Simulation summary

r2SCAN ΔSCF on r2SCAN+rVV10 geometries predicts that a surface Ga atom (bonded to 3 O, and to N of the adsorbate; 1.1 Å below the adsorbate-free surface's top heavy atom) beside reacted SiH2(NEt2)2 (turned into C8H23N2Si (with H from the slab, on Ga and O)) on amorphous InGaZnO₄ surface at a coverage of 6.9 OH per nm² (areal coverage of 0.43 per square nanometer) (remark: its lab check passed, but had no case like this; one small patch, and a learned potential made the glass; the surface is metastable, as it has a lower form; other products may be lower) has a Ga 2p3/2 chemical shift referenced to the substrate's own Ga 2p3/2 line of 0.46 eV, an initial-state contribution to the Ga 2p3/2 core-level shift relative to the substrate peak of 0.25 eV and a screening component of the substrate-referenced gallium 2p3/2 binding-energy shift of 0.21 eV. r2SCAN ΔSCF on r2SCAN+rVV10 geometries gives a surface O atom (bonded to H and Si, and to Ga of the adsorbate; level with the adsorbate-free surface's top heavy atom) beside the adsorbed product of the step O-GaEt2* → O-Ga(CH2CH2)* + C2H6 (earlier: GaEt3 binds at O-H and loses Et as C2H6) on α-cristobalite SiO₂(101) with 4.9 Q³ silanols/nm² (areal coverage of 0.61 per square nanometer) (remark: its lab check passed, but had no case like this; the product may have lower forms) an O 1s binding energy (referenced to the vacuum level of the adsorbate-free surface, calibrated to one measured line) of 539.69 eV, an O 1s chemical shift referenced to the substrate's own O 1s line of 1.71 eV, an initial-state contribution to the O 1s core-level shift relative to the substrate peak of 1.58 eV and a screening component of the substrate-referenced oxygen 1s binding-energy shift of 0.13 eV. DD-RSH-CAM predicts that the point defect Mgᵢ in Al8 As7 Sb1 [F4̄3m] (atomically ordered alloy) (remark: a lower state may be missing; this method missed its lab check) has a highest stable charge state of 2 e. HSE06 on r2SCAN geometries gives an O atom (bonded to 1 In and 2 Ga; 3.28 Å from the defect) at an O vacancy holding one H (charge -1; as H on metal; the missing O was bonded to 2 Ga and 1 Zn; nearest metals Zn at 1.6 Å, Ga at 1.7 Å, Ga at 1.9 Å, Ga at 3.2 Å and Ga at 3.2 Å) in amorphous InGaZnO_x (In/Ga/Zn molar ratio 1/4/1) (remark: such values missed their lab check; a learned potential made the glass; metals trap two of the electrons, and in HSE06 such forms are almost never as stable as charge +1) a ¹⁷O QCC (C_Q) of 5.47 MHz. ωB97X-D3(BJ) gives the reactant complex (RC) of the protolysis WO₂(CH₃O)Cl(g) + CH₃OH(g) → WO₂(CH₃O)₂(g) + HCl(g) (spin singlet) a distance between the H and Cl atoms that become bonded in the reaction of 2.62 angstrom and a H–Cl Mayer BO (bond made in the reaction) of 0.00. r2SCAN on HSE06 geometries gives the B_Al–B_Al complex in w-AlN (charge -1, spin 1/2, about C1 symmetry, nucleus: Al with 4 N at 1.88 to 1.93 Å, 2.47 Å from the atom with the most spin) (remark: this charge is never the stable one) an e²qQ/h of ²⁷Al of -2.05 MHz and an integrated spin magnetization in the atom's Voronoi volume of 0.065 electrons. PBEsol predicts that the band of the bend of OH bonded to Hf (one mode per cell) at the reacting site before the step O-H* + SiCl4 → O-SiCl3* + HCl on hydroxylated monoclinic HfO2(-111), with 2.3 terminal OH and 2.3 bridging OH per nm² (1.3 nm² cell) (remark: not checked against measurements; rough, from few k-points) has an IR intensity per cell summed over both in-plane directions of 74 km/mol. r2SCAN+rVV10 predicts that P42/nmc ZrO₂ containing 6.25 cation% Sc, compensating O vacancies on 1.56% and further uncompensated O vacancies on 3.12% of the O sites (relaxed lattice parameters and positions (zero stress), one Zr₃₀Sc₂O₆₁ SQS, no configurational averaging) (remark: this method missed its lab check) has an energy relative to the polar orthorhombic Pca2_1 phase of -0.3 meV per formula unit. r2SCAN+rVV10 gives a free-standing (100) film of 6 cation layers cut from β (C2/m) Ga2O3 (indexed on a 12.2 × 3.0 × 5.8 Å cell, 2×1 cell, bare, doped with 1 Sc for Ga per 35 Å² cell, dopants in the second cation layer) (remark: not checked against measurements) a solution energy (taking up bixbyite Sc2O3 and giving off β-Ga2O3) of 0.276 eV per Sc and a Δ(E_vac,near − E_vac,far) on doping (faces near to and far from the dopants) of -0.17 eV. LDA + Kubo-Greenwood on PBEsol geometries predicts that a-Ru₅₄W₃₆C₁₀ (melt-quench model, fixed atomic positions) (remark: the same calculation in r2SCAN missed its lab check on glasses; a learned potential made the glass) has a ρ0 of 121 micro-ohm cm. HSE06 ΔSCF on r2SCAN+rVV10 geometries predicts that a surface Zr atom (bonded to 6 O, and to O of the adsorbate; 1.4 Å below the adsorbate-free surface's top heavy atom; one of 2 alike) beside reacted CF3COOH (split into C2F3O2 (on Zr) and H (on O)) on bare m-ZrO₂(1̄11) surface (areal coverage of 0.75 per square nanometer) (remark: its lab check passed, but had no case like this; its calibration, in a metal, may not carry over; other products may be lower; less sure for a transition metal in a compound) has a Zr 3d5/2 binding energy (referenced to the vacuum level of the adsorbate-free surface, calibrated to one measured line) of 186.79 eV. ωB97X-D3(BJ) predicts that gaseous PtCl2(PMe3) (name: dichloro(trimethylphosphine)platinum) has a zero-point energy EZP of 3.240 eV. HISS gives the Ti_Si–V_Si complex in 4H-SiC [P6₃mc] (Si(h) and Si(k) sites, total magnetization 3 μ_B (q = -1) and 2 μ_B (q = -2)) (remark: the same atoms are lower as another defect; the spin is unsure; such values missed their lab check) a Franck–Condon shift dFC in charge state -1, from the geometry of charge state -2 of 0.44 eV, a Huang–Rhys factor S for relaxation in charge state -1 from the geometry of charge state -2 of 7.9, an effective vibrational energy ħΩ of the charge -1 state along the -1/-2 configuration coordinate of 49 meV, a Franck–Condon shift dFC in charge state -2, from the geometry of charge state -1 of 0.39 eV, a Huang–Rhys factor S for relaxation in charge state -2 from the geometry of charge state -1 of 7.1 and an effective vibrational energy ħΩ of the charge -2 state along the -1/-2 configuration coordinate of 48 meV. r2SCAN+rVV10//rev-vdW-DF2 predicts that the reaction Ni(tmeda)Cl2* → Ni(CH3N(CH2)CH2CH2N(CH3)CH3)Cl2* + H* on Ni/Si-terminated NiSi(111) precovered with 5.2 Cl per nm² (1.54 nm² cell, tmeda: tetramethylethylenediamine) (remark: the same calculation in rev-vdW-DF2 missed its lab check on clean surfaces' barriers; the layer rearranges into a higher form than its reference, and a lower one may exist; the search may have missed a lower arrangement of the layer; may be bound too weakly, as this method favours another spin) has a reaction barrier measured from the adsorbed reactant of 2.05 eV and an energy of the activated complex relative to the reactant in the gas phase of 1.19 eV. binary-encounter-Bethe (BEB) theory on Hartree-Fock orbitals with an ωB97M-V threshold predicts that gaseous ZnMe (name: methylzinc) (remark: this method missed its lab check) has a total electron-impact ionization cross section at the peak of 6.50 Å². rev-vdW-DF2//r2SCAN+rVV10 gives the reaction SbH3(g) → SbH2* + H* (dissociative adsorption) at the two atoms of the upper terrace's last dimer (bare Si and bare Si) on clean Si(001)-2×1 with rebonded SB steps (4.73 nm² cell) (remark: not checked against measurements; the steps were kept buckled, though a level form with spins is lower in some methods) an energy change on going from the separated reactants to the product of -2.30 eV. optB86b-vdW predicts that MoSSe bilayer undergoing AbA BcB → AbA CaC interlayer sliding, layers Se-Mo-S (lower) and S-Mo-Se (upper) counted from the bottom (1 GPa out-of-plane compression, bottom-to-top site notation, anions capitalized) (remark: not checked against measurements) has a lattice parameter fixed to that of the isolated monolayer of 3.225 angstrom, a change in the vacuum-to-vacuum electric potential difference, top minus bottom of 176.6 mV, a switchable 2D polarization (half the absolute change in out-of-plane dipole moment per unit area) of 0.782 pC/m, a monolayer 2D elastic constant C11 of 127.1 N/m and a monolayer 2D elastic constant C12 of 28.4 N/m. r2SCAN+rVV10 predicts that PH₃ adsorbed on amorphous Si₃N₄ (F: 4.3 nm⁻², NH: 4.3 nm⁻²) (undissociated, 0.86 molecules/nm²) (remark: one small patch, and a learned potential made the glass; the surface is metastable, as it has a lower form) has an E_def(surface) of 0.01 eV, an E_def(adsorbate) of 0.00 eV, an interaction energy of adsorbate and substrate frozen in their adsorbed geometries of -0.36 eV, a nonlocal dispersion contribution to the adsorption energy of -0.17 eV, a change in zero-point energy upon adsorption of 0.04 eV and a highest harmonic ν̃ of the adsorbate of 2421 1/cm. rev-vdW-DF2 gives S_Ti in TiSi₂(131) (C54 phase, Si/Ti termination, site depth 2.8 Å) (lattice constants ordered a < b < c, sulfur displaced from the site upon relaxation) (remark: this method missed its lab check on pure metals; metastable, as a structure with a displaced host atom lies lower) an E_sub (S from H₂S(g) − H₂(g), Ti to Ti(s)) of 3.37 eV and a solute segregation energy (zero at the corresponding site 4.6 Å deep, negative where this site is more stable) of 0.05 eV. r2SCAN+rVV10//rev-vdW-DF2 gives H₂O adsorbate on Ru(0001) predosed with 0.6 p-cymene per square nanometre (1.59 nm² cell, cymene: p-cymene) (remark: the same calculation in rev-vdW-DF2 missed its lab check on clean surfaces) an adsorption energy ΔE_ads (exothermic negative) of -0.67 eV. HSE06-D3(BJ)//r2SCAN+rVV10 with a ωB97M-V cluster correction gives the etch step (*Ge)GeCl3 + *Si-Cl → *Ge-*Si + GeCl4(g), where the two that stay were already bonded before the step (GeCl4 leaving, with a neighbour's Cl; once the site has reacted with 2 HCl) on Si₀.₅Ge₀.₅(100)-(2×1):Cl (one Cl per dimer atom) (before its 2.49 Å bond breaks, the reacting Ge has bonded neighbors Cl at 2.15, 2.15, 2.16 Å and Ge at 2.49 Å, simulation cell area 1.22 nm²) (remark: r2SCAN+rVV10 missed its lab check on barriers; a better way to the gas may need less; includes the strain of a crowded layer; one random arrangement of the alloy) an overall energy barrier (largest increase from any state to a subsequent one, including desorption) of 2.04 eV. HISS predicts that the point defect Hg_Ge in rutile GeO₂ (μ_tot(q = -1) = 1 μB, μ_tot(q = -2) = 0 μB) (remark: such values missed their lab check) has a Franck–Condon shift dFC in charge state -1, from the geometry of charge state -2 of 1.02 eV, a Huang–Rhys factor S for relaxation in charge state -1 from the geometry of charge state -2 of 14, an effective vibrational energy ħΩ of the charge -1 state along the -1/-2 configuration coordinate of 66 meV, a Franck–Condon shift dFC in charge state -2, from the geometry of charge state -1 of 1.11 eV, a Huang–Rhys factor S for relaxation in charge state -2 from the geometry of charge state -1 of 16 and an effective vibrational energy ħΩ of the charge -2 state along the -1/-2 configuration coordinate of 65 meV. r2SCAN gives the La_Al–V_O complex in alpha-Al₂O₃ [R3̄c] (μ_tot(q = -1) = 1 μB, μ_tot(q = -2) = 0 μB) (remark: the spin is unsure; one charge would lose its carrier to a band; this method missed its lab check) an ε(−1/−2) − Ev of 7.26 eV and an Ec − ε(−1/−2) of -0.11 eV. r2SCAN+rVV10 gives a free-standing 1H-WSe₂ monolayer with one top-face Se monovacancy and a single O atom on the sheet (at the penetration transition state) (remark: the highest hop lies on one face, not in the crossing) a vertical height above the monolayer's mid-plane of -2.87 angstrom, a Bader charge q on the O atom of -0.98 e, a magnetic moment of O inside the projector-augmented-wave sphere of 0.00 Bohr magnetons, a closest O···Se contact distance between guest and sheet of 1.72 angstrom, a largest shift in position of a sheet atom of 0.52 angstrom and a host-sheet strain energy E_strain of 0.92 eV. PBEsol + transition-state theory with r2SCAN vibrations gives the point defect V_W in Si2 W1 [I4/mmm] (remark: the same calculation in r2SCAN missed its lab check on diffusion in compounds) a log10 of the defect diffusion coefficient along the c axis in cm²/s at 300 °C of -63.5. ωB97M-V/SMD//B3LYP-D4 gives the conversion of HF and SiH₂(NH₂)₂ to SiHF(NH₂)₂ and H₂ in an aqueous medium (pure water as a continuum only, non-dissociated solutes at 1 mol/L) (remark: checked against only a few measurements; the continuum hydrates HF too weakly) a ΔG_rxn at 25 °C of -131.6 kJ mol⁻¹ and a reaction electronic energy of -128.3 kJ mol⁻¹. harmonic transition-state theory on rev-vdW-DF2 gives the elementary step hfac* + HCOOH* → H(hfac)* + HCOO* over Ir(100) (Hhfac: hexafluoroacetylacetone (enol), hfac: hexafluoroacetylacetonate) (remark: this method missed its lab check on barriers) a log10 of the forward rate coefficient in s⁻¹ per surface site at 200 °C, for unit coverages of the reactants of 11.3, a log10 of the forward rate coefficient in s⁻¹ per surface site at 300 °C, for unit coverages of the reactants of 11.4, a log10 of the forward rate coefficient in s⁻¹ per surface site at 400 °C, for unit coverages of the reactants of 11.5 and a log10 of the reverse rate coefficient in s⁻¹ per surface site at 300 °C, for unit coverages of the reacting species of 7.0. LDA predicts that antipolar o-ZrO₂ (Pbca) with uncompensated V_O on 3.12% of O sites (Zr₃₂O₆₂ cell, energetically most favorable orientation of this phase when held to the polar phase's (111) plane at 0% equibiaxial strain) (remark: not checked against measurements) has a min(apc, bpc, cpc) of 4.998 angstrom, a middle pseudocubic lattice parameter of 5.008 angstrom and a longest edge of the pseudocubic cell of 5.213 angstrom. HSE06 on r2SCAN geometries predicts that an H atom (of a hydroxyl; nearest O at 0.989 and 1.85 Å; its O has Ga at 1.90 Å (which has 4 O), In at 2.24 Å (6 O), In at 2.57 Å (4 O)) at interstitial H (charge -1; as a hydroxyl; nearest metals Ga at 2.4 Å, Ga at 2.8 Å, Zn at 2.8 Å, In at 2.9 Å and In at 3.1 Å) in amorphous InGaZnO_x (In/Ga/Zn molar ratio 2/3/1) (remark: such values missed their lab check, which had only other elements; a learned potential made the glass; it may ionize in a larger cell; metals trap two of the electrons, and in HSE06 such forms are almost never as stable as charge +1; includes a lasting rearrangement of the glass) has a C_Q(²H) of 0.228 MHz and a quadrupole asymmetry parameter η of 0.08. r2SCAN predicts that cleavage fracture on (001) planes in C1 Mo2 [Pbcn] (ζ-Fe₂N type, a < c < b) (remark: this method missed its lab check; leaves out plastic flow and lattice trapping) has a Griffith K_Ic for the least tough crack-front direction of 1.68 MPa m^0.5 and a Griffith K_Ic for the toughest crack-front direction of 1.70 MPa m^0.5. r2SCAN predicts that Ir on Be's site in wurtzite BeO [P63mc] (remark: the spin is unsure) has a number of singly occupied orbitals in the +3 charge state of 0.0, a number of singly occupied orbitals in the +2 charge state of 1, a number of singly occupied orbitals in the +1 charge state of 2, a number of singly occupied orbitals in the -1 charge state of 2, a number of singly occupied orbitals in the -2 charge state of 1 and a number of singly occupied orbitals in the -3 charge state of 0.0. HSE06 on r2SCAN geometries predicts that an O atom (bonded to 2 In and 1 Ga; 3.95 Å from the defect) at interstitial H (charge -1; as a hydroxyl; nearest metals In at 2.7 Å, Zn at 2.7 Å, Zn at 2.7 Å, Ga at 2.9 Å and Zn at 3.0 Å) in amorphous InGaZnO_x (In/Ga/Zn molar ratio 2/1/2) (remark: such values missed their lab check; a learned potential made the glass; metals trap two of the electrons, and in HSE06 such forms are almost never as stable as charge +1; includes a lasting rearrangement of the glass) has a ¹⁷O QCC (C_Q) of 4.05 MHz.